{"compound": "zinc blende AlAs", "space_group": "F-43m", "system": "aluminum–arsenic divacancy, in its lowest form at each charge", "method": "DD-r²SCAN", "remark": "not checked against measurements", "(0/2-) level relative to the valence band maximum [eV]": 1.24, "rate of change with pressure of ET − EV for the (0/-2) level [meV/GPa]": -80, "pressure coefficient of the depth of the (0/-2) charge transition level below the conduction band edge [meV/GPa]": 62}
{"compound": "H at the Rh(111)/α-quartz SiO2(0001) coincidence interface with O-terminated SiO2", "system": "most stable site, one solute atom per 0.81 nm², matched at 13:4 surface cells, rotated by 13.9°, SiO2 strained by -1.5% and -1.5%", "method": "r²SCAN", "remark": "an idealized interface, with no sites tried inside the SiO2", "closest H-O separation at the solute atom [Å]": 1.02, "Bader charge of the hydrogen solute [e]": 0.67, "Voronoi volume VV of solute H [Å3]": 10.3}